Calculated properties

Crystal & Symmetry & System & Functional & Result \\
\hline
In4NP3 & P3m1 & (11-20) surface, 4.0 Å film & HSE06 & ionization potential (IP) 5.96 eV \\
tetragonal Zr3Fe & P4/mmm, #123 & - & PET-OMat-S (machine-learned potential) & Voigt–Reuss–Hill shear modulus 28.96 GPa; E_Hill 79.39 GPa; c11 179.0 GPa; c12 62.28 GPa; c13 75.25 GPa; c33 139.5 GPa \\
Ti2RhNiSb2 & R3m & - & HSE06 & near-Fermi-level density of states (DOS, window half-width ≈ 0.4 eV) 0.489 states/eV per atom \\
cubic Rh3Ga (111) surface & Pm-3m, #221 & thickness t = 8.8 Å & PBEsol & near-Fermi-level density of states (DOS, window half-width ≈ 0.2 eV) 1.232 states/eV per atom \\
rhombohedral ZrTi6Sn4 & R-3m, #166 & neutral interstitial Sn (Sn(i)), 33-atom simulation cell & r²SCAN+D3(BJ)-ATM & near-Fermi-level density of states (DOS, window half-width ≈ 0.4 eV) 0.850 states/eV per atom \\
monoclinic InAl2As3 & Cc, #9 & - & PET-OMat-S (machine-learned potential) & K_0 61 GPa \\
orthorhombic CaSn2Bi2 & Cmcm, #63 & - & PBEsol & Voigt–Reuss–Hill shear modulus 15.01 GPa; E_Hill 40.46 GPa; Poisson's ratio from the Hill-averaged bulk and shear moduli 0.348; polycrystalline longitudinal sound velocity 2.813 km s⁻¹; shear sound speed (polycrystalline) 1.359 km s⁻¹; Debye temperature from elastic constants 149.0 K \\
monoclinic MgZnSSe & Pm, #6 & - & r2SCAN & theoretical widest gap in the density of states around E_F 2.520 eV; theoretical highest occupied to lowest unoccupied eigenvalue gap 2.520 eV \\